Task: estimate the r2SCAN ΔSCF on r2SCAN+rVV10 geometries result for an O atom (bonded to C, and to Hf of the surface; O-C 1.16 Å, O-surface Hf 2.50 Å) of intact adsorbed Co(CO)3(NO) on hydroxylated m-HfO₂(-111) slab with 2.3 singly coordinated and 2.3 bridge-bonded OH groups per nm² of surface (at a coverage of 0.76/nm²) (remark: its lab check passed, but had no case like this; a bond of the surface opens).
Answer: O 1s core ionization energy (relative to the vacuum level of the surface with no adsorbate, calibrated using one experimental peak) 538.42 eV, binding energy offset of the oxygen 1s photoemission peak from the substrate's own peak 3.21 eV, initial-state contribution to the substrate-referenced oxygen 1s binding-energy shift 2.57 eV and final-state component of the O 1s CLS (referenced to the substrate line) 0.64 eV

Q: What does rev-vdW-DF2 on r2SCAN+rVV10 geometries give for one NH3 molecule in amorphous GeS2 (at one cell's lowest site, centred 2.81 Å from the nearest atom of the undisturbed glass, closest contact N to Ge 2.00 Å) (remark: not checked against measurements; a learned potential made the glass; bonds of the glass change)?
A: The incorporation energy relative to the isolated gas species (negative if bound) is -1.07 eV.

Task: estimate the HISS result for a regular Hf atom (as a self-trapping site) near the interface of HfO2/SiO2 on Si(001) (2.8 Å into the amorphous HfO2 from interface 3, the second interface of SiO2 with HfO2, at a site bonded to 5 O, Fermi level at the VBM of Si) (remark: one site in one model; not checked against measurements).
Answer: E_form in charge state q = 0, referenced to the as-built neutral configuration 0.00 eV

Q: What does r2SCAN ΔSCF give for a Zn atom (neighbours O at 1.92, 2.01 and 2.02 Å; H at 1.60 Å; nearest metal Zn at 2.80 Å; 1.6 Å from the defect) at interstitial H (charge -1; as H on metal; nearest metals Zn at 1.6 Å, Zn at 1.7 Å, Ga at 2.7 Å, Zn at 3.0 Å and Ga at 3.5 Å) in Ga-Zn-O in the amorphous phase (Ga:Zn at. ratio 1:2) (remark: not checked against measurements; a learned potential made the glass; usually not the lowest form at this charge; includes a lasting rearrangement of the glass; without the cell's charged background, about 0.2 eV higher per unit of positive charge)?
A: The EB(Zn 2p) − ⟨EB(Zn 2p, defect-free film)⟩ is 0.20 eV.